Crystal  Space group  Theory  Permittivity at 633 nm (ε1)  Permittivity at 633 nm (ε2)
tetragonal As4 Cu1 Ni3 Y2  P-4m2  DFT (r2SCAN)  3.0  18